{"compound": "rutile-type SiO2", "system": "+2.4% uniaxial strain along [110], other dimensions held", "method": "r2SCAN", "lowest optical phonon frequency at Γ (imaginary shown as negative) [cm^-1]": 237.3, "average electronic part of the relative permittivity": 3.278, "experiment": "unstrained SiO2 (phase not stated): electronic permittivity 2.3 (from n squared)"}
{"compound": "ZnSnTe2", "system": "nanosheet, -1.5% biaxial strain in its plane", "method": "PET-MAD-S 1.6 (machine-learned potential)", "strain energy per atom [meV/atom]": 3.629, "avg. in-plane σ2D (tension > 0) [N/m]": -0.997}
{"compound": "Sn2Si3C5", "space_group": "Cm", "system": "+1.2% uniaxial strain along [010]", "method": "PBE", "longest C–X distance (X = first-shell neighbor) [angstrom]": 2.201, "mean lateral strain ε_lat [%]": -0.216}
{"compound": "monoclinic ZrGeSi2O8", "space_group": "C2, #5", "system": "-4.5% biaxial strain in the (100) plane, other dimensions held", "method": "GLLB-SC", "effective mass of electrons [m0]": 0.72}
{"compound": "hexagonal W4TaN5", "space_group": "P-6m2, #187", "method": "PET-OMat-S (machine-learned potential)", "V/N [A^3/atom]": 10.5}
{"compound": "hexagonal ZrN", "space_group": "P63/mmc, #194", "system": "+0.75% biaxial strain in the (10-10) plane", "method": "PET-OMat-S (machine-learned potential)", "strain energy per atom [meV/atom]": 1.929, "mean biaxial stress (tension positive) [GPa]": 3.473}
{"compound": "hexagonal WCrN2", "space_group": "P-6m2, #187", "system": "-1% biaxial strain in the (0001) plane", "method": "LDA", "near-Fermi-level density of states (DOS, window half-width ≈ 0.2 eV) [states/eV per atom]": 0.769, "avg. Fermi velocity vF [10⁵ m/s]": 3.550, "maximum spin magnetic moment on a single atom [Bohr magnetons]": 0.000}
{"compound": "tetragonal SnSi2C3", "space_group": "I-4m2, #119", "system": "-2.4% biaxial strain in the (001) plane", "method": "PBEsol", "out-of-plane strain ε⊥ for the (001) orientation [%]": 1.883}